DFT results

Bi2Te3, 2D form, +1% uniaxial strain along a shortest lattice vector by GLLB-SC -> directional harmonic mean hole mass ⟨1/mh*⟩⁻¹ 0.373 m_e
rhombohedral N2SiZn (R3m, No. 160) by DFT (PBEsol) -> lowest ω_opt(Γ) (< 0 if imaginary) 160.3 cm-1